We ran HSE12s on the Te3Ti2(0 1 0) surface (C2/m, No. 12) (5.6 Å film) (remark: doubtful: it includes the strain energy of another functional's geometry) and found that its surface energy is 0.6 J/m^2.

When the CSnY2(11-20) surface (P6_3/mmc, No. 194) (3.6 Å film) is calculated with DFT-r2SCAN (remark: doubtful), the DOS within ~0.2 eV of EF is 0.161 states/eV per atom.

We ran DFT-r2SCAN on neutral interstitial selenium in Ge4SSe4Sn (Cm, No. 8) (30-atom cell, from the pure elements) and found that its defect formation enthalpy ΔHf is 1.1 eV.

We ran DFT-PBEsol on a substitutional boron impurity at the gallium site (6-fold site) in Al2Ga3InSb6 (P2, No. 3) (1 in 12) and found that its average distance from the impurity site to the 6 nearest atoms is 2.669 Å and its volume change per atom is -0.525 %.

When Ag2Br6Mo (R-3, No. 148) is calculated with PBEsol+DMFT, the largest long-lived d-shell local moment in the paramagnetic state is 2.106 μB and the max. instantaneous d moment is 2.570 μB.

When a substitutional tin impurity at the zirconium site in zirconium monosulfide (I4_1md, No. 109) (1 in 18) is calculated with DFT-PBEsol, the energy of substitution is 3.9 eV.

We ran PBEsol+SOC on GeI6Mn2 (P-31m, No. 162) (remark: not the ground state) and found that its net magnetic moment μ is 1.1 Bohr magnetons per atom.

We ran BLYP on IrLa6O14Rh (C2/m, No. 12) and found that its net magnetic moment μ is 0.2 Bohr magnetons per atom.

When a neutral nickel monovacancy in Ni3Pt4 (R3, No. 146) (28-atom cell) is calculated with DFT-r2SCAN, the mean outward displacement of first-shell atoms from the defect site is -0.021 Å and the greatest distance moved by any host atom is 0.066 Å.

We ran mBEEF on LiMg2Ni3H9 (P-3m1) and found that its DOS within ~0.4 eV of EF is 0.132 states/eV per atom.

We ran SOGGA on a neutral antimony-on-indium antisite (next to 2 P and 2 Sb) in AlIn5P4Sb2 (Pmm2, No. 25) (24-atom cell, from the pure elements) (remark: doubtful: it includes the strain energy of another functional's geometry) and found that its defect formation enthalpy ΔHf is 1.3 eV.

When a substitutional phosphorus impurity at the nitrogen site (next to 6 Nb) in N3Nb2Ti (P-6m2, No. 187) (1 in 12) is calculated with DFT-HSE06, the energy of substitution is 3.1 eV.

We ran MS-PBEl on BCaRu (P4/nmm, No. 129) and found that its average volume per atom is 22 Å³ per atom.

When Lu substituting for V in scheelite-type ScVO4 (I41/a) (1 in 8) is calculated with DFT-HSE06 (remark: doubtful: it includes the strain energy of another functional's geometry), the energy of substitution is 3.6 eV.

When a substitutional calcium impurity at the lanthanum site in La6NbO12 (R-3, No. 148) (1 in 12) is calculated with DFT-r2SCAN, the energy of substitution is 4.1 eV.

We ran DFT-r2SCAN on O8Pb3Sn (Pm, No. 6) and found that its theoretical density is 9.268 g/cm³, its mean nearest-neighbor separation is 2.176 Å, its lattice constant a is 5.580 Å, its b-axis length is 3.471 Å, its lattice parameter c is 8.033 Å and its lattice parameter β (conventional cell) is 90.80 degrees.